formula  theory  energy referenced to the starting point [eV]
Si supercell with 2 C and 1 F inserted (structure 683583)  Ours   (PBEsol)  -1.62
HfO2: monoclinic HfO2 with 2 Ti and 2 H added, and 2 Hf removed, structure c52a4f  Ours   (PBEsol)  -1.22